compound, case, functional, remark, result
CH3CH(CH3)NCCH3* on Si-terminated CoSi2(111), -, r²SCAN+rVV10//rev-vdW-DF2, the same calculation in rev-vdW-DF2 missed its lab check, "formation energy taking CH4(g), NH3(g) and H2(g) as reference states 3.55 eV"
SiHCl2_ads on molybdenum (110), -, RPBE//rev-vdW-DF2, "the same calculation in rev-vdW-DF2 missed its lab check; some starts fell apart, so it may be short-lived", "formation energy taking HCl(g), SiH4(g) and H2(g) as reference states -2.77 eV"
an O vacancy holding two H in amorphous In-Zn oxide (In:Zn = 1:2), "mean over sites, Fermi level at the conduction band minimum, against ½O2 and ½H2", HSE, a learned potential made the glass; not checked against measurements, E_f (q = +2) 1.89 eV; E_f (q = 0) 3.42 eV
SiBr on the Si-terminated (111) surface of C54-phase TiSi2, -, optB88-vdW//rev-vdW-DF2, the same calculation in rev-vdW-DF2 missed its lab check, "formation energy taking SiH4(g), HBr(g) and H2(g) as reference states -0.95 eV"
atomic Al adsorbed on Al-terminated RuAl(100) precovered with 20.5 O per nm², supercell area of 1.07 nm², optB88-vdW//rev-vdW-DF2, the same calculation in rev-vdW-DF2 missed its lab check on clean surfaces; the surface itself rearranges; an adsorbed state may be short-lived; the layer has a lower arrangement that the search missed; may include a further rebuilding of the surface, formation energy referenced to solid Al -2.75 eV; weakening of adsorption relative to the clean surface (positive if weaker) -3.43 eV
an O vacancy holding one H in amorphous In-Ga-Zn oxide (In:Ga:Zn = 1:2:1), "mean over 4 sites with 1 In + 1 Ga + 1 Zn around the site, Fermi level at the conduction band minimum, against ½O2 and ½H2", HSE, a learned potential made the glass; not checked against measurements, E_f (q = +1) 3.09 eV
c-CCHCHCHCH on NiSi(111) with mixed Ni/Si termination, -, r²SCAN+rVV10//rev-vdW-DF2, the same calculation in rev-vdW-DF2 missed its lab check, formation energy referenced to gas-phase CH4 and H2 5.80 eV
Al adatom on Ru(0001), -, optB88-vdW//rev-vdW-DF2, the same calculation in rev-vdW-DF2 missed its lab check, formation energy referenced to solid Al -0.88 eV
adsorbed SiH3SiH2 on Rh(111) with preadsorbed Cl at 6.0 atoms/nm², supercell area of 1.01 nm², rev-vdW-DF2, this method missed its lab check on clean surfaces; a bond is so stretched that an adsorbate may be little more than its pieces; an adsorbed state may be short-lived, formation energy referenced to gas-phase SiH4 and H2 -2.90 eV
SiBr2CH3 adsorbed on Si-terminated TiSi(210) (axes b < c < a), -, optB88-vdW//rev-vdW-DF2, the same calculation in rev-vdW-DF2 missed its lab check, "formation energy referenced to gas-phase CH4, SiH4, HBr and H2 -3.18 eV"
Al(CH3)2Cp adsorbed on Al-terminated Al3Ta(110), -, rev-vdW-DF2, "this method missed its lab check; some starts fell apart, so it may be short-lived", formation energy (against Al(CH3)2Cp(g)) -1.53 eV; formation energy E_f with respect to solid aluminum and gaseous CH4 and H2 5.52 eV
CH2CCH* on Si-terminated TaSi2(10-12), -, rev-vdW-DF2, this method missed its lab check; the surface itself rearranges, formation energy referenced to gas-phase CH4 and H2 2.83 eV